Compound, System, Method, Remark, Result
hydroxylated (101) face of α-cristobalite SiO₂ with 4.9 OH nm⁻² present as single silanols, "band of the Si-O stretch of OH bonded to Si (mixed with the bend of OH bonded to Si; motion of the slab's own bonds; the higher in wavenumber of 2 such; one mode per cell) at the reacting site before the step O-SiMe3* + SiH(NMe2)3 → O-SiH(NMe2)2* + SiMe3(NMe2) (earlier: SiMe3(NMe2) binds at O-H and loses NMe2 as HNMe2), lateral cell size 1.6 nm²", rev-vdW-DF2, such values missed their lab check in r2SCAN+rVV10, harmonic wavenumber 928 cm-1
cubic boron arsenide, "V_B-C_As, charge -1, C3v symmetry, local vibrational mode: the 3rd highest of 5, mostly of atoms other than the defect's C, in a phonon gap", r2SCAN, "its lab check passed, but had no case like this; the ground state's spin is unsure; another spin is lower in r2SCAN", harmonic wavenumber 542 cm-1; vibrational wavenumber in the harmonic approximation using a cell with 64 sites and a single k point 539 cm-1